DFT results

compound; system; theory; remark; bond distance R(Cl–Ta) [Å]; acceptor···H separation in the H bond accepted from O–H [Å]; vertical offset Δz from the highest non-H atom of the pre-adsorption surface [Å]
amorphous Ta₂O₅ bearing 4.7 OH groups per square nanometer; "Cl atom (in Cl3Ta; bonded to Ta; accepting an H bond from O; one of 3 alike) of the adsorbed product of the step O-H* + O-TaCl4* → (O)2TaCl3* + HCl (earlier: TaCl5 binds at O-H and loses Cl as HCl), coverage 0.79 per nm²"; r2SCAN+rVV10; "one small patch, and a learned potential made the glass; the surface is metastable, as it has a lower form; the product may have lower forms"; 2.43; 2.33; 0.1